{"formula": "CuIn2AsS2", "sg": "I-4m2", "xc": "r2SCAN", "elastic constant (C11) [GPa]": 115, "elastic constant (C12) [GPa]": 32.9, "elastic constant (C13) [GPa]": 55.0, "elastic constant (C33) [GPa]": 84.1, "elastic constant (C44) [GPa]": 35.0, "elastic constant (C66) [GPa]": 16.4}
{"formula": "rhodium tin sulfide RhSnS3", "sg": "P21/m", "xc": "r2SCAN+rVV10", "elastic constant (C11) [GPa]": 130, "elastic constant (C12) [GPa]": 41.3, "elastic constant (C13) [GPa]": 23.2, "elastic constant (C22) [GPa]": 158, "elastic constant (C23) [GPa]": 23.8, "elastic constant (C33) [GPa]": 48.6}